- Al<sub>2</sub>B<sub>6</sub>Cd in P6/mmm: GGA-PBEsol volume 9.3 Å3/atom
- Ru3Ir2Ni2 in R-3m, +2% biaxial strain in the (10-10) plane, other dimensions held: r2SCAN meta-GGA (remark: doubtful) E(ε) − E(0) 22.58 meV per atom
- RuSiZr in P-62m, +4.5% uniaxial strain along [11-20]: r2SCAN meta-GGA strain averaged over the two transverse directions -1.218 %
- Ag<sub>2</sub>KO<sub>4</sub>P in I-42m: HSE06 hybrid DFT (remark: doubtful: it includes the strain energy of another functional's geometry) enthalpy of formation -1.59 eV per atom